{"compound": "niobium vanadium oxide (NbVO5)", "space_group": "Cm, monoclinic", "method": "HSE03", "theoretical band gap [eV]": 2.91}